## MgZnO2 (space group P-4m2, No. 115), under biaxial strain of -2% in the (001) plane
LDA results
E(ε) − E(0): 3.175 meV/atom
mean in-plane stress (negative in compression): -2.260 GPa

## zinc-blende SnC (space group F-43m), -0.8% uniaxial strain along [110]
BLYP results
E(ε) − E(0): 0.664 meV/atom
uniaxial normal stress (compression negative): -1.511 GPa

## CuPt-ordered In2PAs, under biaxial strain of +1% in the (0001) plane
PBEsol results
E(ε) − E(0): 1.754 meV/atom
mean in-plane stress (negative in compression): 1.212 GPa

## Ti3V2CN4 (space group R3m), +5.4% shear strain between [0001] and [1-100]
PET-MAD-S 1.6 (machine-learned potential) results
E(ε) − E(0): 16.31 meV/atom
shear component of the stress tensor: 10.63 GPa

## TiMo3Al2C2 (space group P3m1), +2% uniaxial strain along [0001], other dimensions held
PBEsol results
E(ε) − E(0): 5.144 meV/atom
uniaxial normal stress (compression negative): 6.405 GPa

## Ga3AlSbPAs2 (space group Pm, No. 6), ε_biax = +1.5% in the (001) plane, all other strains zero
GFN1-xTB (tight binding) results
E(ε) − E(0): 4.731 meV/atom
mean in-plane stress (negative in compression): 2.017 GPa

## alpha-CsSnI3 (space group Pm-3m), -1.6% uniaxial strain along [001]
PBE results
E(ε) − E(0): 1.511 meV/atom
uniaxial normal stress (compression negative): -0.612 GPa

## Ge3Si3N8 (space group Imm2, No. 44), under biaxial strain of +2% in the (001) plane
PBEsol results
E(ε) − E(0): 10.08 meV/atom
mean in-plane stress (negative in compression): 8.439 GPa

## Li2O (space group Fm-3m, No. 225), ε_biax = +3.6% in the (110) plane, all other strains zero
PBE results
remark: doubtful: it includes the strain energy of another functional's geometry
E(ε) − E(0): 5.599 meV/atom

## KLaSiS4 (space group P2_1/m, No. 11), ε = -1.5% along [100], all other strain components zero
r²SCAN results
E(ε) − E(0): 1.190 meV/atom
uniaxial normal stress (compression negative): -0.902 GPa

## demicheleite-(Br) (BiSBr), under biaxial strain of +1.5% in the (100) plane
PBE+D3(BJ) results
E(ε) − E(0): 1.913 meV/atom
mean in-plane stress (negative in compression): 0.764 GPa

## PtCoSi2 (space group Pmc2_1, No. 26), ε = +2.4% along [100], all other strain components zero
PET-OMat-S (machine-learned potential) results
E(ε) − E(0): 4.881 meV/atom
uniaxial normal stress (compression negative): 4.803 GPa

## CoFe (space group P-6m2, No. 187), under biaxial strain of -1.5% in the (0001) plane
SevenNet-l3i5 (machine-learned potential) results
E(ε) − E(0): 8.383 meV/atom
mean in-plane stress (negative in compression): -9.035 GPa

## PtNi3GeSi3 (space group Pm, No. 6), sheared by +1.5% between the [010] and [100] axes
PET-OMat-S (machine-learned potential) results
E(ε) − E(0): 0.815 meV/atom
shear component of the stress tensor: 1.339 GPa

## zinc-blende GaN, ε_biax = +3% in the (110) plane, all other strains zero
PET-OMAD-S (machine-learned potential) results
E(ε) − E(0): 26.20 meV/atom
mean in-plane stress (negative in compression): 11.53 GPa

## Sn2STe (space group Cm, No. 8), ε = -3% along [100], all other strain components zero
PBE results
E(ε) − E(0): 4.867 meV/atom
uniaxial normal stress (compression negative): -1.189 GPa